DFT results

With r²SCAN molecular dynamics, we obtain for the Ge primary knock-on atom (PKA) in Ge (space group Fd-3m, no. 227) (bonded to 4 Ge, 144-atom cell at 0 K, kicked about 3° off [-1-1-1], 69° from pointing at a bonded neighbour, on a line that passes 2.1 Å from the Ge atom 4.2 Å ahead, one trajectory after a recoil of 9.95 eV) a final N_vac(Ge) of 1, a number of displaced atoms remaining (interstitial, off-site or antisite) of 1, a number of same-species replacements of 0.00 and a final PKA displacement of 4.8 Å.